[DFT-r2SCAN] Cs₉C₂N₂I₇ in #71: D_calc = 3.50 g/cm3, E_hull (compound itself excluded from the hull) = 45 meV per atom, energy of cohesion = 3.33 eV atom⁻¹
[r2SCAN+rVV10] IrPtBr₇ in #2: calculated VBM–CBM gap = 1.1 eV
[SCAN] Hg₂CsO₂ in #2: cell volume per atom = 27 Å³/atom
[DFT-r2SCAN] B2AsP in I-42d: net magnetic moment μ = 0.0 μB per atom